Calculations on atomic C on C-precovered Ru(0001) (3.9 C/nm²) (1.02 nm² cell) with RPBE//rev-vdW-DF2 (remark: the same calculation in rev-vdW-DF2 missed its lab check on clean surfaces; the layer rearranges into a higher form than its reference, and a lower one may exist; the search may have missed a lower arrangement of the layer) yield an E_f (vs. CH4(g), H2(g)) of 2.33 eV and a weakening of adsorption relative to the clean surface (positive if weaker) of 0.87 eV.
Calculations on adsorbed CHCHCCHCH2CHC on Pt(111) with RPBE//rev-vdW-DF2 (remark: the same calculation in rev-vdW-DF2 missed its lab check) yield an E_f (vs. CH4(g), H2(g)) of 9.04 eV.
Calculations on a near-interfacial O_i defect in a heterostructure of HfO2/SiO2 on Si0.75Ge0.25(001) epitaxially strained to Si (0.9 Å into the amorphous SiO2 from interface 1, the upper (001) face of Si0.75Ge0.25 against SiO2, bonded to 2 Si at charge 0, bonded to 2 Si at charge -2, Fermi level at the VBM of Si0.75Ge0.25, against O2 molecules) with HISS (remark: one site in one model; its rebonding leaves an atom further out short of a bond; the defect moves or rebonds away from this site; not converged with the cell's size; not checked against measurements) yield a defect formation energy in charge state -1 of -0.54 eV.
Calculations on N on O's site in amorphous InGaZnO4 (at an O site originally bonded to Ga at 1.92 Å, Zn at 2.00 Å, Ga at 2.11 Å, In at 2.25 Å, Fermi level at the conduction band minimum, against ½N2 and ½O2) with HSE06 (relaxed in HSE06) (remark: a learned potential made the glass; not checked against measurements, and a related check on crystals missed; one site in one model; includes a lasting rearrangement of the glass) yield a formation energy in charge state -1 of 3.55 eV.
With r²SCAN+rVV10//rev-vdW-DF2, we obtain for CH3CH2O(ads) on CO-precovered Ir(111) with a CO areal density of 7.8 × 10^14 cm⁻² (1.03 nm² cell) (remark: the same calculation in rev-vdW-DF2 missed its lab check on clean surfaces) a formation energy E_f with respect to gaseous CH4, H2O and H2 of 1.69 eV and a weakening of adsorption relative to the clean surface (positive if weaker) of 0.21 eV.
Calculations on interstitial H near the interface of Hf0.5Zr0.5O2/SiO2 on Si(001) (1.7 Å into the amorphous SiO2 from interface 2, the first interface of SiO2 with Hf0.5Zr0.5O2, bonded to 1 O at charge +1, bonded to 2 Hf at charge -1, Fermi level at the VBM of Si, against H2 molecules) with HISS (remark: one site in one model; its depth differs with its charge; not checked against measurements) yield a defect formation energy in charge state -1 of 0.94 eV.
With r²SCAN+rVV10//rev-vdW-DF2, we obtain for the cyclic adsorbate cyclo[CCHCHCHCH] on a Rh(100) slab (remark: the same calculation in rev-vdW-DF2 missed its lab check) an E_f (vs. CH4(g), H2(g)) of 4.98 eV.
Calculations on a Si vacancy near the SiO2/Si(001) interface (model 3) (4.9 Å into the Si from interface 1, at a site bonded to 4 Si, Fermi level at the VBM of Si, against Si) with r2SCAN (remark: one site in one model; a nearby site is lower; a lower state of another sort isn't counted; a broken-symmetry spin state; not checked against measurements) yield a defect formation energy in charge state 0 of 3.56 eV.
Calculations on oxygen vacancy in amorphous In–Mg–Zn–O (In:Mg:Zn = 3:1:2) (mean over sites, Fermi level at the conduction band minimum, against ½O2) with HSE06 (relaxed in HSE06) (remark: a learned potential made the glass; not checked against measurements; some of its traps are shallow in r2SCAN, and may ionise in a larger cell) yield a formation energy in charge state 0 of 3.19 eV.
With HISS, we obtain for O interstitial (O_i) near the interface, m-HfO2(001) on a-SiO2 (5.1 Å into the monoclinic HfO2 from interface 2, bonded to 3 Hf + 1 O at charge +2, bonded to 3 Hf at charge -2, Fermi level at the VBM of monoclinic HfO2, against O2 molecules) (remark: one site in one model; not converged with the cell's size; not checked against measurements) a defect formation energy in charge state +2 of -1.54 eV.
With r²SCAN+rVV10//rev-vdW-DF2, we obtain for CH3CCH2 adspecies on the Al termination of NiAl(100) (remark: the same calculation in rev-vdW-DF2 missed its lab check) an E_f (vs. CH4(g), H2(g)) of 2.02 eV.
With optB88-vdW//rev-vdW-DF2, we obtain for AlClI adspecies on the Al termination of Ni2Al3(10-11) (remark: the same calculation in rev-vdW-DF2 missed its lab check) an E_f (vs. Al(s), HCl(g), HI(g), H2(g)) of -3.77 eV.
With r2SCAN, we obtain for amorphous indium gallium zinc oxide (In:Ga:Zn = 3:2:1 in atomic ratio) with interstitial oxygen (at a site where it rests at charge 0 as a peroxide ion, with O bonded to In at 2.28 Å, In at 2.43 Å, In at 2.49 Å, and O bonded to In at 2.14 Å, In at 2.20 Å, In at 2.43 Å, Fermi level at the conduction band minimum, against ½O2) (remark: a learned potential made the glass; not checked against measurements, and a related check on crystals missed; one site in one model) a formation energy in charge state 0 of 0.87 eV and a formation energy in charge state -2 of -1.24 eV.
With r2SCAN, we obtain for interstitial H near the interface of SiO2 on the polar faces of 4H-SiC (model 3) (3.1 Å into the amorphous SiO2 from interface 1, the Si face, (0001), of 4H-SiC against SiO2, bonded to 1 O at charge +1, bonded to 1 Si at charge -1, Fermi level at the VBM of 4H-SiC, against H2 molecules) (remark: one site in one model; its depth differs with its charge; not checked against measurements) a defect formation energy in charge state +1 of -0.08 eV.
With HSE06, we obtain for Si_Al near the a-Al2O3/a-SiO2 interface (0.1 Å into the amorphous Al2O3 from interface 2, at a site bonded to 4 O, Fermi level at the VBM of amorphous Al2O3, against Si and fcc Al) (remark: one site in one model; a hybrid's energy for a metal is a doubtful reference; not checked against measurements) a defect formation energy in charge state +1 of -2.38 eV and a defect formation energy in charge state 0 of 3.18 eV.
Calculations on Hf(N(CH3)2)3 adsorbed on Si-terminated HfSi(210) (axes b < c < a) with rev-vdW-DF2 (remark: this method missed its lab check) yield an E_f (vs. Hf(s), CH4(g), NH3(g), H2(g)) of 1.48 eV.
With r²SCAN+rVV10//rev-vdW-DF2, we obtain for cyclo[C(CH2CH2)CHCHCHCH] adsorbed on Al/Ru-terminated RuAl(110) (remark: the same calculation in rev-vdW-DF2 missed its lab check; the slab's lower magnetic state isn't used) an E_f (vs. CH4(g), H2(g)) of 6.27 eV.
Calculations on a near-interface O_i at the GaN(0001)/Al2O3 interface (0.0 Å into the GaN from interface 2, the N face, (000-1), of GaN against Al2O3, bonded to 3 Ga at charge +2, bonded to 3 Al at charge -2, Fermi level at the VBM of GaN, against O2 molecules) with HSE06 (remark: one site in one model; includes a wider rearrangement of the stack; the defect moves or rebonds away from this site; its depth differs with its charge; not checked against measurements) yield a defect formation energy in charge state +2 of -1.95 eV and a defect formation energy in charge state +1 of -0.21 eV.
With optB88-vdW//rev-vdW-DF2, we obtain for H* on Si-terminated NiSi2(111) with Cl preadsorbed at a coverage of 5.2 nm⁻² (1.15 nm² cell) (remark: the same calculation in rev-vdW-DF2 missed its lab check on clean surfaces) a formation energy E_f with respect to gaseous H2 of -0.19 eV and a weakening of adsorption relative to the clean surface (positive if weaker) of 0.11 eV.
Calculations on a W vacancy near the interface of h-BN on monolayer WSe2 (3.2 Å into the monolayer WSe2 from interface 2, at a site bonded to 6 Se, Fermi level at the VBM of monolayer WSe2, against bcc W) with HISS (remark: one site in one model; includes a wider rearrangement of the stack; not converged with the cell's size; a hybrid's energy for a metal is a doubtful reference; not checked against measurements) yield a defect formation energy in charge state +1 of 6.22 eV and a defect formation energy in charge state 0 of 6.25 eV.
Calculations on O vacancy close to the In0.5Ga0.5As(110)/Al2O3 interface (0.8 Å into the amorphous Al2O3 from interface 2, the lower (110) face of In0.5Ga0.5As against Al2O3, at a site bonded to 2 Al + 1 Ga, Fermi level at the VBM of In0.5Ga0.5As, against O2 molecules) with HISS (remark: one site in one model; not converged with the cell's size; not checked against measurements) yield a defect formation energy in charge state -2 of 8.33 eV.
With optB88-vdW//rev-vdW-DF2, we obtain for SiH2Cl adsorbed on (112)-oriented, Si-terminated tetragonal WSi2 after prior adsorption of 12.9 O atoms/nm² (1.24 nm² cell) (remark: the same calculation in rev-vdW-DF2 missed its lab check on clean surfaces; the surface itself rearranges; may include a further rebuilding of the surface) a formation energy E_f with respect to gaseous SiH4, HCl and H2 of -1.16 eV and a weakening of adsorption relative to the clean surface (positive if weaker) of 0.60 eV.
With rev-vdW-DF2, we obtain for SiH3 adsorbed on the (321) face of molybdenum with an existing adlayer of 1.8 acac/nm² (1.67 nm² cell, acac: acetylacetonate) (remark: this method missed its lab check on clean surfaces; the layer has a lower arrangement that the search missed) an E_f (vs. SiH4(g), H2(g)) of -2.59 eV.
Calculations on a near-interfacial germanium vacancy in a SiO2/Si0.5Ge0.5 heterostructure ((001) orientation, Si0.5Ge0.5 strained to match Si) (3.3 Å into the Si0.5Ge0.5 from interface 2, at a site bonded to 2 Ge + 2 Si, Fermi level at the VBM of Si0.5Ge0.5, against Ge) with r2SCAN (remark: one site in one model; not checked against measurements) yield a defect formation energy in charge state 0 of 3.47 eV.
Calculations on interstitial O near the Si4O5N2/Si(001) interface (1.4 Å into the Si from interface 1, bonded to 2 Si at charge 0, Fermi level at the VBM of Si, against O2 molecules) with HISS (remark: one site in one model; the defect moves or rebonds away from this site; not checked against measurements) yield a defect formation energy in charge state 0 of -4.39 eV.
With optB88-vdW//rev-vdW-DF2, we obtain for Al(CH3)2* on Al/Ir-terminated IrAl(110) precovered with 7.8 CH3/nm² (1.02 nm² cell) (remark: the same calculation in rev-vdW-DF2 missed its lab check on clean surfaces; an adsorbed state may be short-lived) a ΔEf (vs. Al(s), CH4(g), H2(g)) of 1.04 eV and a weakening of adsorption relative to the clean surface (positive if weaker) of 1.57 eV.
Calculations on SiH3 adsorbed on Si-terminated MnP-type RhSi(011) (axes b < a < c) precovered with 4.4 PF3 per nm² (1.58 nm² cell) with RPBE//rev-vdW-DF2 (remark: the same calculation in rev-vdW-DF2 missed its lab check on clean surfaces) yield an E_f (vs. SiH4(g), H2(g)) of 0.46 eV.
With optB88-vdW//rev-vdW-DF2, we obtain for atomic H adsorbed on Al-terminated γ-TiAl(110) precovered with 7.3 I per nm² (1.37 nm² cell) (remark: the same calculation in rev-vdW-DF2 missed its lab check on clean surfaces; the surface itself rearranges; the layer rearranges into a lower form than its reference; an adsorbed state may be short-lived; the search may have missed a lower arrangement of the layer; may include a further rebuilding of the surface) a formation energy E_f with respect to gaseous H2 of -0.90 eV and a weakening of adsorption relative to the clean surface (positive if weaker) of -0.35 eV.
Calculations on CH3CC adsorbed on Al/Rh-terminated RhAl(110) precovered with 15.8 Al per nm² (1.01 nm² cell) with r²SCAN+rVV10//rev-vdW-DF2 (remark: the same calculation in rev-vdW-DF2 missed its lab check on clean surfaces; the surface itself rearranges) yield an E_f (vs. CH4(g), H2(g)) of 4.52 eV and a weakening of adsorption relative to the clean surface (positive if weaker) of 0.76 eV.
Calculations on W_Ga near the a-HfO2/a-InGa3Zn2O8 interface (0.9 Å into the amorphous InGa3Zn2O8 from interface 2, at a site bonded to 4 O, Fermi level at the VBM of amorphous InGa3Zn2O8, against bcc W and α-Ga) with r2SCAN (remark: one site in one model; includes a wider rearrangement of the stack; not checked against measurements) yield a defect formation energy in charge state +2 of -2.53 eV.
With rev-vdW-DF2, we obtain for AlF2 adsorbed on Al-terminated D023-ZrAl3(110) (remark: this method missed its lab check) a ΔEf (vs. Al(s), HF(g), H2(g)) of -3.83 eV.
With DD-PBE0, we obtain for substitutional Cl at the O site in a-InGaZnO with In:Ga:Zn = 10:1:1 (at an O site originally bonded to Ga at 1.86 Å, Ga at 1.87 Å, Zn at 1.97 Å, Fermi level at the conduction band minimum, against ½Cl2 and ½O2) (remark: a learned potential made the glass; not checked against measurements; one site in one model) a formation energy in charge state +1 of 0.95 eV.